Simulation summary

According to HSE06, LiTl3Te2Se6 (C2/m) has a calculated band gap of 0.37 eV.

According to HSE06, C10H10O4 (#2) has a calculated band gap of 4.49 eV.

According to HSE06, ReO2Br2 (I4/mmm) has a calculated band gap of 0.00 eV.

According to HSE06, K3La2ErSe6 (#12) (remark: 4f levels left out) has a calculated band gap of 2.91 eV.

At the HSE06 level, InGaSe3 (#36) shows a calculated band gap of 1.77 eV.

At the HSE06 level, Ca2RuOsO6 (#11) shows a calculated band gap of 0.32 eV.

According to HSE06, PtTeBr2 (#2) has a calculated band gap of 1.18 eV.

According to HSE06, LiMnFeF6 (#150) has a calculated band gap of 3.01 eV.

At the GW (G0W0 from r²SCAN) level, Cd3Te2Se (Cc) shows a calculated band gap of 1.66 eV.

According to HSE06, BaSb2O6 (P-31m) has a calculated band gap of 4.83 eV.

According to HSE06, Ca4Te2SeS (P2/m) has a calculated band gap of 2.21 eV.

At the HSE06 level, YTeS (#71) shows a calculated band gap of 0.00 eV.

At the r2SCAN level, TiIrPtZn (#119) shows a calculated band gap of 0.00 eV.

At the r2SCAN level, Li4SrYb2P4 (#71) shows a calculated band gap of 0.00 eV.

At the HSE06 level, Tl3Ga9O2S13 (#174) shows a calculated band gap of 3.00 eV.

At the r2SCAN level, Ba8Sr2Ag (#12) shows a calculated band gap of 0.00 eV.